Calculated properties

Q: What does HSEsol+SOC give for the LaTaSi3 (11-20) surface (space group No. 194) (12.4 Å thick film)?
A: The calculated bandgap energy is 0.00 eV.

Q: What does mBEEF give for the MgZrPdCu (110) surface (space group No. 216) (13.6 Å thick film) (remark: doubtful: it includes the strain energy of another functional's geometry)?
A: The surface formation energy is 1.39 J m-2.

Task: estimate the DFT (LDA) result for the (110) surface of Zr4ZnIn (space group C2/m) (14.5 Å film) (remark: doubtful: it includes the strain energy of another functional's geometry).
Answer: surface formation energy 1.84 J m-2

Q: What does DFT-PBEsol give for a neutral missing Ni atom (V(Ni)) (4-fold site) in HfNi7As2 (space group No. 139) (periodic cell with 50 atoms)?
A: The electronic DOS in a window of about ±0.4 eV centered on the Fermi energy is 0.452 states/eV per atom.

Task: estimate the hybrid DFT (HSE06) result for the Zr2Co2Al (100) surface (space group No. 127) (6.9 Å thick film) (remark: doubtful: it includes the strain energy of another functional's geometry).
Answer: surface formation energy 2.07 J m-2

Task: estimate the HISS result for the SnTe2 (0001) surface (space group No. 164) (5.7 Å thick film).
Answer: valence band maximum below the vacuum level 6.13 eV

Task: estimate the DFT (r2SCAN) result for a Te-on-Se substitution (Te(Se)) (next to 3 Ba and 3 La) in BaLa2Se3 (space group No. 164) (1 out of 12).
Answer: lattice parameter a 4.431 Å, lattice parameter c 11.03 Å, average distance from the impurity site to the 6 nearest atoms 3.295 Å and lattice volume change on a per-atom basis 1.698 %

Q: What does hybrid DFT (HSE06) give for the NaCl-type NdN (110) surface (3.5 Å thick film)?
A: The valence band maximum below the vacuum level is 2.48 eV.

Task: estimate the DFT-PBEsol result for the PdIn2 (111) surface (space group No. 225) (14.7 Å thick film).
Answer: E_vac − E_F 4.16 eV

Q: What does DFT (r2SCAN) give for Mn6BGe2 (space group No. 189)?
A: The magnetic moment is 2.09 μB per atom.

Q: What does PET-OMat-S (machine-learned potential) give for a Zr-on-Ti substitution (Zr(Ti)) in Nb3TiC2Ge2 (space group No. 156) (1 out of 4)?
A: The energy of substitution is 0.04 eV.

Q: What does optB88-vdW give for the Cs2CdAsH (100) surface (space group No. 11) (21.7 Å thick film)?
A: The valence band maximum below the vacuum level is 1.80 eV.

Task: estimate the SOGGA result for CaRu2S5O (space group No. 8).
Answer: electronic DOS in a window of about ±0.4 eV centered on the Fermi energy 0.447 states/eV per atom

Task: estimate the RS-DDH result for Ni substituting for Cu in Sr2CuO2At (space group R-3m) (1 in 4).
Answer: calculated E_LUMO − E_HOMO 3.125 eV, total spin moment m_s of the cell 1 μB and largest single-site spin moment (m_max) 0.937 μB

Q: What does hybrid DFT (HSE06) give for a Sc-on-Ca substitution (Sc(Ca)) in rock-salt CaO (space group No. 225) (1 out of 16)?
A: The calculated largest eigenvalue gap in the neighborhood of the Fermi level is 5.061 eV and the calculated E_LUMO − E_HOMO is 0.000 eV.
Measurements on undoped CaO (rocksalt, Fm-3m) find a band gap of 6.9 eV.

Q: What does DFT (r2SCAN) give for Cd2OS (space group No. 156)?
A: The lattice parameter a is 3.858 Å and the lattice parameter c is 6.356 Å.

Q: What does SCAN+rVV10 give for neutral Ru on the Rh site (Ru(Rh)) in RuRh2Pt6 (space group No. 12) (vs. pure elements, 36 atoms/cell) (remark: doubtful: it includes the strain energy of another functional's geometry)?
A: The energy of formation is 0.01 eV.

Q: What does DFT-PBEsol give for the (001) surface of Ca4IrCu (space group C2/c) (8.0 Å film)?
A: The E_vac − E_F is 2.70 eV.

Q: What does hybrid DFT (HSE06) give for CaVF4 (space group No. 109)?
A: The calculated largest eigenvalue gap in the neighborhood of the Fermi level is 3.421 eV, the calculated E_LUMO − E_HOMO is 3.421 eV and the largest single-site spin moment (m_max) is 2.450 μB.

Task: estimate the DFT (r2SCAN) result for Zr4Pd4Cu4Ga2AlIn (space group No. 121).
Answer: density 8.552 g/cc, mean nearest-neighbor separation 2.697 Å, lattice parameter a 6.321 Å, lattice parameter c 12.89 Å, mean separation ⟨d⟩ between aluminum and its 8 closest neighbors 2.652 Å and mean separation ⟨d⟩ between indium and its 8 closest neighbors 2.895 Å

Q: What does DFT-PBEsol give for a neutral missing O atom (V(O)) (site 1 of 2) in Zr2O (space group No. 162) (periodic cell with 27 atoms) (remark: doubtful: the average over energy may be far from the value at the Fermi level itself, and can even change the other way)?
A: The electronic DOS in a window of about ±0.4 eV centered on the Fermi energy is 0.570 states/eV per atom.

Q: What does HSEsol give for HfVS2Te2 (space group No. 10)?
A: The largest single-site spin moment (m_max) is 1.713 μB.

Task: estimate the hybrid DFT (HSE06) result for Hg2Mg3STe2Se2 (space group Pm) (remark: doubtful: it includes the strain energy of another functional's geometry).
Answer: formation energy referenced to the R3m phases of Hg2Mg3SSe4 and Hg2Mg3STe4 10.83 meV atom⁻¹

Task: estimate the DFT (r2SCAN) result for the TiV3 (100) surface (space group No. 129) (4.5 Å thick film).
Answer: mean nearest-neighbor separation 2.507 Å, slab thickness d between the centres of the outermost atoms 2.906 Å and min. internuclear distance 2.453 Å

Q: What does evGW0@r²SCAN give for a neutral In-on-Ga antisite (site 2 of 2) in InGa2P3 (space group C2) (36-atom cell) (remark: doubtful: the k-mesh, or the interpolation on it, may be too coarse)?
A: The calculated largest eigenvalue gap in the neighborhood of the Fermi level is 1.941 eV and the calculated E_LUMO − E_HOMO is 1.941 eV.

Q: What does DFT (r2SCAN) give for a Bi-on-Sn substitution (Bi(Sn)) in BeAg2SnSe4 (space group No. 121) (1 out of 4)?
A: The lattice parameter a is 5.603 Å, the lattice parameter c is 12.62 Å, the average distance from the impurity site to the 4 nearest atoms is 2.763 Å and the lattice volume change on a per-atom basis is 1.180 %.

Task: estimate the DFT (r2SCAN) result for Sr6Co2C6P5N (space group No. 6).
Answer: electron effective mass m* 1.09 m_0

Task: estimate the WC result for Ca3La5Se8 (space group R-3m).
Answer: electronic DOS in a window of about ±0.4 eV centered on the Fermi energy 0.476 states/eV per atom

Q: What does WC give for ordered Hf0.25Zr0.75Si2 (space group No. 8)?
A: The electronic DOS in a window of about ±0.4 eV centered on the Fermi energy is 0.294 states/eV per atom.

Task: estimate the DFT-PBEsol result for Cu substituting for Au in Ba5Au2Ga (space group Fmmm) (1 in 8).
Answer: lattice parameter a 12.29 Å, b 12.24 Å, lattice parameter c 15.49 Å, mean shortest interatomic distance from the doping site 2.667 Å and lattice volume change on a per-atom basis -0.297 %

Q: What does DFT (r2SCAN) give for TaWO4 (space group Pmn21)?
A: The calculated bandgap energy is 0.00 eV.

Q: What does PBEsol+DMFT give for TiTaWAl (space group No. 216)?
A: The largest long-lived d-shell local moment in the paramagnetic state is 0.100 μB, the max. instantaneous d moment is 1.593 μB and the quasiparticle mass enhancement 1/Z is 1.046.